Simulation summary

Compound & Space group & System & Method & Remark & Result \\
\hline
Cr$_{2}$TaMoC$_{4}$ (chromium tantalum molybdenum carbide) & #8 & - & TM & - & density of states within about 0.4 eV of the Fermi energy 0.540 states/eV per atom \\
HfWN2 & P-6 & -1.6% biaxial strain in the (10-10) plane & sX-LDA & - & density of states within about 0.4 eV of the Fermi energy 0.123 states/eV per atom \\
Ta-Cr compound Ta$_{11}$Cr & #65 & external pressure of 16 GPa & DFT-r2SCAN & - & density of states within about 0.4 eV of the Fermi energy 1.117 states/eV per atom \\
Ta-Ag-Al compound TaAg$_{3}$Al$_{2}$ & #194 & fixed TaCu$_{3}$Al$_{2}$ cell & DFT-PBEsol & - & density of states within about 0.4 eV of the Fermi energy 0.398 states/eV per atom \\
MnFeGe$_{2}$ (manganese iron germanide) & #123 & ordered, space group P4/mmm, 67% unlike pairs & BEEF-vdW & - & density of states within about 0.4 eV of the Fermi energy 0.780 states/eV per atom; electron spin polarization in an energy window around E$_{F}$ -32.36 %; maximum spin magnetic moment on a single atom 0.966 μ_B \\
BiAg$_{6}$AsO$_{8}$ & #146 & - & TM & - & density of states within about 0.4 eV of the Fermi energy 0.322 states/eV per atom \\
TaPtSi & Pnma & +0.75% biaxial strain in the (001) plane & r²SCAN+D3(BJ)-ATM+SOC & - & density of states within about 0.4 eV of the Fermi energy 0.476 states/eV per atom; strain energy 1.889 meV per atom; half-trace of the in-plane stress tensor (compression negative) 2.697 GPa \\
CaMn$_{2}$O$_{5}$ (calcium manganese oxide) & #59 & fixed CaV$_{2}$O$_{5}$ cell & BEEF-vdW & - & density of states within about 0.4 eV of the Fermi energy 0.173 states/eV per atom; electron spin polarization in an energy window around E$_{F}$ 73.39 %; maximum spin magnetic moment on a single atom 2.624 μ_B \\
C$_{20}$H$_{16}$Br$_{4}$InS$_{8}$Se$_{8}$ & #2 & - & BEEF-vdW & - & density of states within about 0.4 eV of the Fermi energy 0.071 states/eV per atom \\
ordered In$_{0.5}$Ga$_{0.5}$Se & #166 & - & DFT-HSE06 & - & density of states within about 0.4 eV of the Fermi energy 0.152 states/eV per atom \\
U3O8 & Cmmm & started as Cmmm & rVV10+U & doubtful & density of states within about 0.4 eV of the Fermi energy 0.794 states/eV per atom; electron spin polarization in an energy window around E$_{F}$ 22.74 % \\
In$_{3}$S$_{4}$ (indium sulfide) & #227 & uniaxially strained by +0.5% along [001] & BLYP & - & density of states within about 0.4 eV of the Fermi energy 0.336 states/eV per atom \\
Nb$_{3}$WPt$_{4}$Si$_{4}$ (niobium tungsten platinum silicide) & #6 & - & DFT (LDA) & - & density of states within about 0.4 eV of the Fermi energy 0.557 states/eV per atom \\
HT-TiPtGe & Pnma & +3% shear strain between [001] and [100] & TM & doubtful: the average over energy may be far from the value at the Fermi level itself, and can even change the other way & density of states within about 0.4 eV of the Fermi energy 0.451 states/eV per atom \\
La-Mn compound LaMn$_{12}$ & #139 & - & DFT-PBEsol & doubtful & density of states within about 0.4 eV of the Fermi energy 1.374 states/eV per atom; electron spin polarization in an energy window around E$_{F}$ -3.85 %; maximum spin magnetic moment on a single atom 1.259 μ_B \\
Li$_{2}$Se$_{2}$SbPS$_{2}$ & #6 & fixed Li$_{2}$Se$_{2}$AsPS$_{2}$ cell & DFT-r2SCAN & - & density of states within about 0.4 eV of the Fermi energy 0.060 states/eV per atom \\